First-principles data

| Compound | Symmetry | System | Functional | Remark | Surface energy [J/m2] | lab value |
|---|---|---|---|---|---|---|
| Bi2O2Te | I4/mmm | (101) surface, 11.4 Å film | DFT (PBEsol) | - | 0.51 | - |
| CdHgZnTe3(0 1 0) surface | #44 | film 4.5 angstroms in thickness | DFT (r2SCAN) | - | 0.20 | - |
| Ba2SrPt3Sb3 | R32 | (10-10) surface, 9.1 Å film | optB88-vdW | doubtful: it includes the strain energy of another functional's geometry | 0.85 | - |
| Pt2Mo-type VNi2 | Immm | (110) surface, 10.2 Å film | DFT (PBEsol) | - | 2.56 | - |
| Au | Fm-3m | (001) surface, 4.1 Å film | rSCAN | doubtful: it includes the strain energy of another functional's geometry | 1.03 | Au (Fm-3m): mean surface energy = 1.39 J/m² (at melting point) |
| LiYAlSi2 | Imm2 | (100) surface, 8.1 Å film | PET-OMat-S (machine-learned potential) | - | 0.94 | - |
| B2 ruthenium aluminide(1 1 0) surface | #221 | film 8.4 angstroms in thickness | DFT (PBE) | doubtful: it includes the strain energy of another functional's geometry | 2.16 | - |
| MnP-type nickel germanide(1 0 0) surface | - | film 5.4 angstroms in thickness | DFT (r2SCAN) | doubtful: it includes the strain energy of another functional's geometry | 1.75 | - |